Simulation summary

## vacuum-separated Hf0.5Zr0.5O2 (111) slab containing 5 cation layers and constructed from the monoclinic structure (space group P21/c), layer-by-layer Hf/Zr alternation, 4 O per surface exchanged for F (2 F per O) in a 49 Å² cell
r²SCAN+rVV10 results
remark: the same calculation in HSE06 missed its lab check; the k-mesh can miss a band edge
IE from the bulk valence band edge (two-face mean): 9.85 eV

## alpha-Al2O3 in R-3c, C on O's site next to Cl on O's site, charge 0, spin 1/2, about C1 symmetry, nucleus: Al with 5 O at 1.84 to 2.22 Å and 1 C at 1.97 Å, 1.97 Å from the atom with the most spin
DD-PBE0 on HSE06 geometries results
e²qQ/h of ²⁷Al: -12.3 MHz
N↑ − N↓ in the atom's Voronoi cell: 0.020 electrons

## amorphous In-Zn-O with In:Zn = 5:1, In atom (bonded to 5 O; to 6 O without the defect; 2.86 Å from the defect) at an O vacancy (charge +2; the missing O was bonded to 3 In and 1 Zn; nearest metals Zn at 1.3 Å, In at 2.3 Å, In at 2.4 Å, In at 2.9 Å and Zn at 3.2 Å)
HSE06 on r²SCAN geometries results
remark: such values missed their lab check, which had only other elements; a learned potential made the glass; includes a lasting rearrangement of the glass
indium-115 quadrupolar coupling C_Q: 210 MHz

## (0001) surface of AlN with three fluorine atoms for every four outermost aluminum atoms, surface Al atom (bonded to 3 N, and to N of the adsorbate; 1.7 Å below the adsorbate-free surface's top heavy atom) beside intact adsorbed pyridine, at a coverage of 1.00/nm²
r²SCAN ΔSCF on r²SCAN+rVV10 geometries results
remark: its lab check passed, but had no case like this; the slab has an unscreened polarization field; the slab's own field lowers the top's lines by roughly 0.55 eV against the substrate's; a bond of the surface opens
binding energy offset of the aluminum 2p3/2 photoemission peak from the substrate's own peak: 0.01 eV
Al 2p3/2 XPS shift due to initial-state effects, measured from the substrate's own peak: -0.11 eV

## amorphous HfO2 with 6.7 OH per nm², band of the O-H stretch of hydrogen-bonded OH bonded to Hf (one mode per cell) at the reacting site before the step O-H* + HfCl4 → O-HfCl3* + HCl, 1.2 nm² cell
r²SCAN+rVV10 results
remark: not checked against measurements; one small patch, and a learned potential made the glass
IR band intensity per simulation cell (electric field along the surface normal): 35 km/mol

## CH3CH(CH3)OH* → CH3C(CH3)OH* + H* on Ru(0001) with 0.6 p-cymene molecules per nm² preadsorbed, 1.59 nm² cell, cymene: p-cymene
optB88-vdW//rev-vdW-DF2 results
remark: the same calculation in rev-vdW-DF2 missed its lab check on clean surfaces' barriers
activation barrier relative to the adsorbed reactant: 0.94 eV

## Si2Cl6 on GaN(0001) where each top Ga atom carries either OH (three in four) or H2O (one in four), 0.95 intact molecules per nm²
r²SCAN+rVV10 results
remark: not checked against measurements; partly dissociated, with a bond stretched by over 18%; the slab has an unscreened polarization field; the surface is metastable, as it has a lower form; at best metastable, as a reacted form is lower in r2SCAN+rVV10; a bond of the surface opens
adsorption energy E_ads (negative = exothermic): -0.98 eV

## polar orthorhombic (Pca21) Hf0.5Zr0.5O2 with La on 6.25% of the cation sites and Ta on 6.25% of the cation sites, (001) film at +2% biaxial strain, one quasi-random Hf14Zr14La2Ta2O64 cell, uniform polarization reversal with the polar and spacer layers swapping roles
DFT (PBEsol) results
remark: not checked against measurements
polarization switching barrier: 10.1 meV per formula unit
E_reversed − E_initial (dopants fixed in place): -4.3 meV per formula unit
½ΔP on switching, c-axis component: 43.7 μC/cm²

## amorphous In-Ga-Zn-O (In:Ga:Zn = 4:1:1), O atom (neighbours Ga at 1.85 Å (which has 4 O), In at 2.10 Å (4 O), In at 2.49 Å (6 O)), undefected host, quenched structure no. 7
r²SCAN ΔSCF results
remark: not checked against measurements; a learned potential made the glass
O 1s core-level binding energy shift relative to the O average in the defect-free film: 0.14 eV

## reaction IrCl(CO)* → IrCl* + CO* on Si-terminated IrSi(011) (axes b < a < c) precovered with 2.5 Cl per nm², simulation cell of 1.57 nm² in the surface plane
rev-vdW-DF2 results
remark: this method puts whole depositions too far uphill; an adsorbed state may be short-lived
energy change of the surface reaction, each species adsorbed on its own: 0.50 eV

## baddeleyite (ZrO2), (Ga_{Zr}–V_{O}) defect complex, charge +2, spin 1/2, on the O site with 3 Zr at a mean 2.09 Å, about C1 symmetry, nucleus: Zr with 7 O at 2.04 to 2.30 Å, 4.47 Å from the atom with the most spin
DD-PBE0 on HSE06 geometries results
⁹¹Zr quadrupole coupling constant C_Q: -25.1 MHz
N↑ − N↓ in the atom's Voronoi cell: 0.001 electrons

## isolated Au adatom on Rh(111) at an A step (square microfacet)
transition-state theory on RPBE with PBEsol's prefactor results
remark: the same calculation in r2SCAN+rVV10 missed its lab check on barriers
k_edge per path for hopping along the step foot (T = 25 °C): 6e+06 s⁻¹
k_edge per path for hopping along the step foot (T = 100 °C): 8.1e+07 s⁻¹
k_edge per path for hopping along the step foot (T = 250 °C): 1.6e+09 s⁻¹
k_edge per path for hopping along the step foot (T = 400 °C): 8.2e+09 s⁻¹

## hydroxylated anatase TiO2(001), OH_t density = 4.7 nm⁻² (t = terminal), reaction O-H* + TiCp(OMe)3 → O-Ti(C5H5)(OMe)2* + MeOH (first ligand exchange), 1.28 nm² slab cell
r²SCAN+rVV10 results
remark: this method missed its lab check on barriers; a higher saddle may lie on the way; a lower path may exist
surface reaction barrier from the adsorbed reactant, E_act: 0.67 eV
E_TS − E(separated reactants): -0.73 eV
activation energy of the reverse reaction starting from the adsorbed products: 0.28 eV
overall kinetic barrier for reaction and desorption (largest cumulative climb between any state and a later one): 0.86 eV

## Mg1 Se8 Zn7 in F-43m, point defect Mn_{Mg}, chemically ordered alloy, growth conditions giving the lowest formation energy, Δμ(Mn) = -1.87 eV, Δμ(Mg) = -2.8 eV with respect to elemental Mn and Mg
r²SCAN with HSE06 band edges results
remark: not checked against measurements
formation energy (charge 0, Fermi level at VBM): -0.01 eV
defect formation energy with E_F halfway between the VBM and CBM: -0.01 eV

## elementary step CH2CCH* → CH2C* + CH* on RuAl(110) with mixed Al/Ru termination
r²SCAN+rVV10//rev-vdW-DF2 results
remark: the same calculation in rev-vdW-DF2 missed its lab check; the slab's lower magnetic state isn't used
activation barrier relative to the adsorbed reactant: 0.91 eV

## bare tetragonal SrTiO3(001), TiO2-ended, ordered monolayer of the phosphonic acid C6H7O3P (R-PO(OH)2 → RPO3H* + H*, R = phenyl, H* on a surface anion), 4.95 molecules/nm², 3 per cell
optB88-vdW on rev-vdW-DF2 geometries results
remark: not checked against measurements; not every molecule is bonded to the surface; protons moved, so the layer isn't quite the equation's product
ΔE_rxn per molecule (vs uncoated surface + gas, negative if favourable): -2.96 eV

## amorphous In-Ga-Zn oxide (In:Ga:Zn = 5:1:6), Zn atom (bonded to 4 O at 1.93 to 1.99 Å), defect-free, quenched sample 6
LAK on r²SCAN geometries results
remark: such values missed their lab check; a learned potential made the glass
⁶⁷Zn quadrupolar coupling constant C_Q: 26.8 MHz

## silicon vacancy near the interface of SiO2 with the (001) surface of relaxed Si0.25Ge0.75, 1.0 Å into the Si0.25Ge0.75 from interface 1, at a site bonded to 1 Ge + 1 O + 2 Si
TASK results
remark: one site in one model; includes a wider rearrangement of the stack; not converged with the cell's size; the same calculation in HSE06 missed its lab check
energy of the -1/-2 transition level relative to the valence-band edge of Si0.25Ge0.75: 0.60 eV

## gas-phase reaction of (η5-C5H5)Rh(η2-C2H4)2 with CH3SH to form Rh(C2H4)2(CH3S) and C5H6
ωB97M-V//ωB97X-D3(BJ) results
remark: this method missed its lab check on transition metals' reaction enthalpies
ΔH of reaction at 298 K: 118.3 kJ/mol
reaction Gibbs energy Δ_rG at 100 °C and 1 bar: 115.4 kJ/mol
reaction Gibbs energy Δ_rG at 200 °C and 1 bar: 114.6 kJ/mol
reaction Gibbs energy Δ_rG at 300 °C and 1 bar: 113.9 kJ/mol
reaction Gibbs energy Δ_rG at 400 °C and 1 bar: 113.3 kJ/mol

## gas-phase formation of Sn(CH3)2I2 and CH4 from Sn(CH3)3I and HI by protonolysis
ωB97X-D3(BJ) results
distance between the Sn and C atoms of the reacting bond in the first reactant: 2.12 Å
first-reactant Mayer bond order for the Sn–C bond that undergoes reaction: 1.05
Sn partial charge in the first reactant (Hirshfeld scheme): 0.48 e
length of the reacting H–I bond in the second reactant: 1.61 Å
H–I Mayer bond order in the second reactant (reacting bond): 0.99

## reactant complex of the gas-phase reaction Hf(CH3O)(MeCp)2(CH3) + cyclo[OSiH2OSiH2OSiH2] → Hf(OSiH2OSiH2OSiH2OCH3)(MeCp)2(CH3), singlet; second reactant: a molecular model of a siloxane ring of three Si; surface modeled: silica
PW6B95-D3(BJ)//ωB97X-D3(BJ) results
remark: not checked against measurements
relative enthalpy at 298 K (vs. separated reactants): -35.6 kJ/mol

## BaTiO3 perovskite, biaxially strained (001) film, ε = 0%, space group R3m, pseudo-cubic frame with a ≤ b
DFT (PBEsol) results
remark: the same calculation in r2SCAN+rVV10 missed its lab check; the cell is polar, so this may be a frozen ferroelectric's response; r2SCAN+rVV10 missed a lab check of how strain shifts anatase's soft mode
relative weight of the soft mode in the phonon part of the permittivity (E ∥ a): 0.25
relative weight of the soft mode in the phonon part of the permittivity (E ∥ b): 0.25

## aqueous cleavage of the Si-C bond of SiF3-CH2F (a cluster model of a low-k film, as made or after a plasma) by HF, 3 additional explicit water molecules, 1 M etchant, associative mechanism
PBE0-D3(BJ)/SMD//B3LYP-D4 results
remark: this method missed its lab check; the change with temperature is unreliable
log10 of the pseudo-first-order Eyring rate constant per bond in s⁻¹ at 80 °C and 1 mol/L etchant: -7.7

## amorphous In-Zn-O with In:Zn = 1:1, O atom (bonded to 3 In and 1 Zn; 2.43 Å from the defect) at an O vacancy with one H 4.2 Å away (charge +1; as H on metal; the missing O was bonded to 3 In and 1 Zn; the metals nearest to the vacant site are In at 2.0 Å, In at 2.3 Å, In at 2.5 Å, Zn at 2.6 Å and Zn at 2.6 Å)
r2SCAN meta-GGA results
remark: not checked against measurements; a learned potential made the glass; without the cell's charged background, about 0.2 eV higher per unit of positive charge; with the core hole its sign may differ
O 1s binding energy shift in the initial-state approximation, relative to the O mean in the pristine film: 0.27 eV
O 1s BE shift (initial state only, same atom, defective minus pristine): 0.17 eV